Calculated properties

According to HSE06 ΔSCF on r2SCAN+rVV10 geometries, a Co atom (in C8H17CoN2; bonded to 2 N, and to 2 O of the surface) of the adsorbed product of the step O-H* + Co(iPr-amd)2 → O-Co(iPr-amd)* + HiPr-amd (iPr-amd = N,N'-diisopropylacetamidinato) on low-cristobalite SiO<sub>2</sub> (101) facet terminated by single silanols at 4.9/nm² (surface coverage 0.61 nm⁻²) (remark: not checked against measurements; the product may have lower forms; less sure, as electrons probably drifted into a level that the hole pulls down; about the mean of a spin-split line; functionals disagree widely; less sure for a transition metal in a compound) has a core-level Co 2p3/2 binding-energy shift (relative to Co bonded to 7 C in gaseous CoCp(CO)2) of 0.30 eV. According to RPBE-D3//r2SCAN+rVV10, HBr adsorbed on AlN(10-10) with one NH<sub>2</sub> on each top Al and one H on each top N (coverage 1.08 per nm², reacted: split into Br (unbound) and H (on N), 1 Br-H bond opened) (remark: not checked against measurements; other products may be lower) has a reactive adsorption energy from the gas (negative if exothermic) of -1.62 eV. According to ωB97M-V/SMD//B3LYP-D4 with 12 explicit outer waters and a learned potential's vibrations, the aqueous conversion of [Cu(NH3)2(H2O)4]³⁺ (octahedral, triplet) to [Cu(NH3)2(H2O)4]³⁺ (octahedral, singlet) (remark: not checked against measurements; unsure by about 10 kJ/mol) has a standard Gibbs energy change at 25 °C of 11.0 kJ/mol. According to LAK on r2SCAN geometries, an O atom (bonded to 3 In and 1 Zn; 2.51 Å from the defect) at an O vacancy holding two H (charge 0; as two H on metals; the missing O was bonded to 3 In and 1 Zn; nearest metals In at 2.0 Å, Zn at 2.1 Å, In at 2.2 Å, In at 2.3 Å and Zn at 3.6 Å) in In-Ga-Zn oxide (amorphous, 2:1:2 metal atomic ratio) (remark: such values missed their lab check; a learned potential made the glass) has a quadrupole coupling C_Q of ¹⁷O of 1.73 MHz. According to r2SCAN meta-GGA, In on Ta's site in Ta2N (P-31m) (remark: not checked against measurements) has a solution energy (against bulk In and bulk Ta) of 3.24 eV. At the r2SCAN+rVV10 level, the band of the Hf-O stretch of O bonded to Hf and Ta (mixed with the antisymmetric Hf-O stretch of O bonded to three Hf and Ta; one mode per cell) at the reacting site after the step O-H* + TaCl5 → O-TaCl4* + HCl on OH-covered monoclinic HfO<sub>2</sub>(-111) (2.3 terminal OH nm⁻², 2.3 bridging OH nm⁻²) (1.3 nm² supercell) (remark: such values missed their lab check in r2SCAN+rVV10; the product may have lower forms) shows a harmonic wavenumber of 551 cm-1 and a harmonic wavenumber with D in place of H of 551 cm-1. At the HSE06 hybrid DFT level, La on Zr's site next to a vacancy of O in monoclinic ZrO2 (P21/c) (in its lowest form at each charge) (remark: not checked against measurements) shows a relaxation volume (charge -1, Fermi level at the valence band top) of 9.1 Å³, a relaxation volume (charge -1, Fermi level at the conduction band bottom) of 9.6 Å³, a slope of the formation energy with tensile biaxial strain in the (001) plane (charge -1, Fermi level at the valence band top) of -193 meV/% and a slope of the formation energy with tensile strain under uniaxial stress along [100] (charge -1, Fermi level at the valence band top) of -75 meV/%. At the harmonic transition-state theory on optB88-vdW//rev-vdW-DF2 level, the reaction Zr(N(CH3)2)* → Zr* + N(CH3)2* on Al-terminated D023-ZrAl3(110) (remark: the same calculation in rev-vdW-DF2 missed its lab check on barriers; the barrier may be too low, as DFT didn't follow the whole path; an earlier saddle may be higher) shows a log10 of the forward rate constant in s⁻¹ (200 °C) of 2.0, a log10 of the forward rate constant in s⁻¹ (300 °C) of 3.7, a log10 of the forward rate constant in s⁻¹ (400 °C) of 4.9 and a log10 of the backward rate constant in s⁻¹ (300 °C, per site at unit coverages) of 5.1. According to harmonic transition-state theory on rev-vdW-DF2, CH<sub>2</sub>C(O)CHC(CH<sub>2</sub>)O* + O* → CH<sub>2</sub>C(O)CHC(CH)O* + OH* on Pt(111) (remark: this method missed its lab check on barriers) has a log10 of the forward rate constant in s⁻¹ (200 °C, per site at unit coverages) of -2.6, a log10 of the forward rate constant in s⁻¹ (300 °C, per site at unit coverages) of 0.1, a log10 of the forward rate constant in s⁻¹ (400 °C, per site at unit coverages) of 2.1 and a log10 of the backward rate constant in s⁻¹ (300 °C, per site at unit coverages) of 0.8. According to harmonic transition-state theory on RPBE//rev-vdW-DF2, the surface reaction CH<sub>2</sub>CCHCHCHCHCC* → CCHCHCHCHCC* + CH<sub>2</sub>* on θ-phase CuAl<sub>2</sub>(101) (Al/Cu termination) (remark: a much lower path may exist) has a log10 of the forward rate constant in s⁻¹ (200 °C) of 2.3, a log10 of the forward rate constant in s⁻¹ (300 °C) of 4.4, a log10 of the forward rate constant in s⁻¹ (400 °C) of 6.0 and a log10 of the backward rate constant in s⁻¹ (300 °C, per site at unit coverages) of 5.9. At the r2SCAN+rVV10 level, monolayer H-terminated Ge(110) (one H per top Ge atom) after adsorbing 2.9 HCl molecules per nm² (surface unit cell of 1.36 nm²) (remark: a rebuilt layer, which a real surface needn't reach; from a provisional projection) shows a mean H-Ge ICOHP (added H bonded to 1 Ge) of -6.13 eV and a mean H-Ge bond order ICOBI (added H bonded to 1 Ge) of 0.92. According to HSE06 hybrid DFT, a F–Ga defect pair (FO–GaAl) in α-Al<sub>2</sub>O<sub>3</sub> (ground-state configuration in each charge state) (remark: not checked against measurements) has a relaxation volume (charge -1, Fermi level at the valence band top) of 14.4 Å³, a relaxation volume (charge -1, Fermi level at the conduction band bottom) of 6.1 Å³, a slope of the formation energy with tensile biaxial strain in the (001) plane (charge -1, Fermi level at the valence band top) of -507 meV/%, a slope of the formation energy with tensile strain under uniaxial stress along [100] (charge -1, Fermi level at the valence band top, minimum over orientations) of -192 meV/% and a slope of the formation energy with tensile strain under uniaxial stress along [100] (charge -1, Fermi level at the valence band top, maximum over orientations) of -169 meV/%.